Calculated properties

TASK gives S on O's site near the interface of amorphous HfO2 on monolayer MoS2 (6.0 Å into the amorphous HfO2 from interface 1, at a site bonded to 3 Hf) (remark: one site in one model; the same calculation in HSE06 missed its lab check) a disproportionation energy U_eff for 2 D^q → D^(q+1) + D^(q−1), q = +1 of -1.30 eV.
HSE06 predicts that interstitial H near the interface of Al2O3 on Al0.25Ga0.75N(0001) (2.4 Å into the Al0.25Ga0.75N from interface 2, the N face, (000-1), of Al0.25Ga0.75N against Al2O3, bonded to 1 N at charge +1, bonded to 2 Al + 1 Ga at charge -1) (remark: one site in one model; this method missed its lab check) has a disproportionation energy U_eff for 2 D^q → D^(q+1) + D^(q−1), q = 0 of -2.70 eV.
HISS gives interstitial H at the interface between SiO2 and Si0.75Ge0.25(001) strained to the Si lattice (0.9 Å from interface 2 in a-SiO2, bonded to 1 O for q = +1 and to 1 Si for q = -1) (remark: one site in one model; its rebonding leaves an atom further out short of a bond; a lower state of another sort isn't counted; the same calculation in HSE06 missed its lab check) a disproportionation energy U_eff for 2 D^q → D^(q+1) + D^(q−1), q = 0 of 0.17 eV.
HISS gives Al_Zr near the a-ZrO2/a-Al2O3 interface (a-ZrO2 side, 1.3 Å from interface 1, site with 7 O nearest neighbors) (remark: one site in one model; involves a charge at which the stack's own anions bond to each other; not converged with the cell's size; the same calculation in HSE06 missed its lab check) a disproportionation energy U_eff for 2 D^q → D^(q+1) + D^(q−1), q = +1 of 1.58 eV and a disproportionation energy U_eff for 2 D^q → D^(q+1) + D^(q−1), q = 0 of -1.61 eV.